First-principles data

With HSE06, we obtain for F_O in perovskite bismuth indate in Pna21, #33 (4a site at (0.17, 0.16, 0.23)) a (+1/−1) transition level above the valence band of 3.26 eV and a (+1/−1) transition level below the conduction band of 0.91 eV.

With r²SCAN with HSE06 band edges, we obtain for Li_i in IGZO in R3m, #160 a (+1/0) donor level below the conduction band of 0.03 eV.

With HSE06, we obtain for the Al_Sn-Ta_Sn complex in cassiterite (tin(IV) oxide) a binding energy of the complex (Fermi energy at the valence band edge, positive if bound) of -0.14 eV, a binding energy of the complex (Fermi energy at mid-gap, positive if bound) of 0.50 eV, a binding energy of the complex (Fermi energy at the conduction band edge, positive if bound) of 0.50 eV and a binding energy of the complex (neutral defects, positive if bound) of 2.59 eV.

Calculations on BeZnSe2(010) surface in Pna21, #33 (top layer Se, then ZnBe, pattern: 1 of 2 that end so, from the bulk band edges) with HSE06 yield an ionization energy of 6.3 eV.

Calculations on V on Ta's site in TlTaS3 in Pnma with r²SCAN with HSE06 band edges (remark: further charges may be stable) yield an unpaired electron count at charge +2 of 0.00, an unpaired electron count at charge 0 of 0.00 and an unpaired electron count at charge -1 of 1.

Calculations on B migration by the interstitial mechanism in ZnS (zinc-blende, charge +3) with RPA+ on HSE06's orbitals (remark: this method missed its lab check) yield an E_m (3D) of 1.11 eV.

Calculations on the (101) surface of Ba2GeSb4S10 in P42/mbc (ending in S over half a plane of Ba, half a plane of S, half a plane of Ba, SbS, Sb and SbS) with r²SCAN+rVV10 yield a surface relaxation Δz of the outer S atoms (relative to the slab center, outward positive) of -0.36 Å.

With r2SCAN, we obtain for RbLi6B2O6F(031) surface in Pnma, #62 (top layer 2 Li, then Rb, from the bulk band edges) a CBM depth below vacuum of -0.1 eV.

With r²SCAN+rVV10 with HSE06 band edges, we obtain for K_Na in NaKTe in Pnma, #62 an unpaired electron count at charge +1 of 1 and an unpaired electron count at charge 0 of 0.00.

With r2SCAN, we obtain for the (111) surface of YbCu4Cd in F-43m (ending in half a plane of Cd over Cu and, on the other side, ending in half a plane of Cd over 3 Cu) a surface energy γ̄ (mean of top and bottom surfaces) of 1.38 J/m² and an isotropic part of the mean tensile surface stress of 0.8 N/m.

Calculations on IrPtNiO6(0001) surface in P-31c, #163 (top layer a half-occupied layer of Ni, then 3 O) with r2SCAN yield a surface relaxation Δz of the outer Ni atoms (relative to the slab center, outward positive) of -0.59 Å.

Calculations on v_Sr (q = 0) in Mg2Sr11Si10 in C2/m, #12 (Wyckoff position 2a at (0, 0, 0), Sr-rich limit) with r2SCAN yield an energy of formation of 1.4 eV.

With HSE06, we obtain for the Ge_Ga-Ti_Ga complex in beta-gallium sesquioxide a binding energy of the complex (Fermi level at the host's own trapped hole's level, positive if bound) of -0.30 eV, a binding energy of the complex (Fermi energy at mid-gap, positive if bound) of -0.30 eV, a binding energy of the complex (Fermi energy at the conduction band edge, positive if bound) of 0.04 eV and a binding energy of the complex (neutral defects, positive if bound) of 0.04 eV.

With HSE06, we obtain for Ba3Ge2B6O16(010) surface in P-1, #2 (top layer Ba, then O, from the bulk band edges) a CBM depth below vacuum of -0.2 eV.

With r²SCAN with HSE06 band edges, we obtain for Li on Ca's site in Ca2TiSnSi2O10 in P-1 an unpaired electron count at charge +1 of 0.00, an unpaired electron count at charge 0 of 1 and an unpaired electron count at charge -1 of 0.00.

Calculations on B_i in PbNaB5O9 in P21/c, #14 with r²SCAN with HSE06 band edges (remark: further charges may be stable) yield an unpaired electron count at charge +3 of 0.00, an unpaired electron count at charge +2 of 1, an unpaired electron count at charge +1 of 0.00, an unpaired electron count at charge 0 of 1, an unpaired electron count at charge -2 of 1 and an unpaired electron count at charge -3 of 0.00.

With r²SCAN+rVV10 with HSE06 band edges, we obtain for As_S in orpiment (arsenious sulfide) (site 4e, (x, y, z) = (0.06, 0.71, 0.12), μ limit with the lowest defect E_form) (remark: further charges may be stable) a formation energy with the Fermi level at midgap of 1.19 eV.

Calculations on Cu_i in 3R β-cuprous thiocyanate with r²SCAN with HSE06 band edges yield an unpaired electron count at charge +1 of 0.00, an unpaired electron count at charge -1 of 0.00, an unpaired electron count at charge -2 of 1 and an unpaired electron count at charge -3 of 0.00.

With HSE06, we obtain for Ca_Bi in VBiCa2O6 in Cmc21, #36 (remark: further charges may be stable) a (+2/+1) double donor level above the valence band of 0.10 eV, a (+2/+1) double donor level below the conduction band of 4.10 eV, a (+1/−1) transition level above the valence band of 0.67 eV and a (+1/−1) transition level below the conduction band of 3.54 eV.

With HSE06, we obtain for a defect pair of phosphorus on the carbon site and vanadium on the silicon site in 4H-carborundum in P63mc, #186 a total magnetization for charge state q = +2 of 0 Bohr magnetons, a total magnetization for charge state q = +1 of 1 Bohr magnetons and a total magnetization for charge state q = 0 of 2 Bohr magnetons.

Calculations on copper selenophosphate(101) surface in I-42m, #121 (top layer a half-occupied layer of Cu, then Se and Cu, from the bulk band edges) with r2SCAN yield an ionization energy of 4.6 eV.

With r²SCAN with HSE06 band edges, we obtain for barium digermanate in Cmce, #64 a p-type pinning energy E_pin(p) − E_VBM of 1.26 eV and an n-type doping limit below the CBM of 0.03 eV.

With r²SCAN with HSE06 band edges, we obtain for v_O in CaGe2O5 in P-1, #2 (2i site, fractional coordinates 0.07, 0.93, 0.25, growth regime where this defect forms most readily) (remark: further charges may be stable) a formation energy with the Fermi level at midgap of 0.65 eV.

With r²SCAN with HSE06 band edges, we obtain for O_i in Ag5PO4Se in P4/nmm, #129 (defect formation energy minimized over growth conditions) (remark: further charges may be stable) a formation energy with the Fermi level at midgap of 1.60 eV.

With r2SCAN, we obtain for aragonite-type barium carbonate(001) surface (top layer Ba, then O) a surface formation energy of 0.6 J/m².

Calculations on the (001) surface of Na3Fe(CO3)(PO4) in P21/m (ending in NaO over C and O, from the bulk band edges) with HSE06 yield a CBM depth below vacuum of -0.5 eV.

With r2SCAN, we obtain for Zn2La2O5(010) surface in Pnma, #62 (top layer a half-occupied layer of O, then La, from the bulk band edges) an ionization energy of 4.3 eV.

Calculations on v_Sc in ScBiTe3 in R3m, #160 (defect formation energy minimized over growth conditions) with r²SCAN+rVV10 with HSE06 band edges (remark: further charges may be stable) yield a formation energy with the Fermi level at midgap of 0.04 eV.

With HSE06, we obtain for the C_O-K_i complex in alpha-quartz silicon(IV) oxide in P3221, #154 (remark: C_O–K_i(+3) may not be converged; the host may rearrange around C_O–K_i(+3)) a total magnetization for charge state q = +3 of 0 Bohr magnetons.

With HSE06, we obtain for the (110) surface of Sn2WO5 in P21/c (ending in SnO over O, half a plane of Sn2O2 and SnWO, from the bulk band edges) an ionization energy of 6.2 eV.

With r²SCAN with HSE06 band edges, we obtain for v_Al in Al3Sr3Ge2SbO14 in P321, #150 (defect formation energy minimized over growth conditions) a formation energy with the Fermi level at midgap of 4.73 eV.

With r²SCAN+rVV10 with HSE06 band edges, we obtain for Zn_Be in BeZn3Te4 in P-43m, #215 (defect formation energy minimized over growth conditions) a defect formation energy of the 0 charge state for E_F at the valence band edge of -0.08 eV.